cubic Ca-Ag compound CaAg₅ (space group F4̄3m, no. 216) / r²SCAN / lightness in the CIE L*a*b* color space: 89 / a*: -1 / yellowness (b*): 7 / C* value in CIELAB color space: 7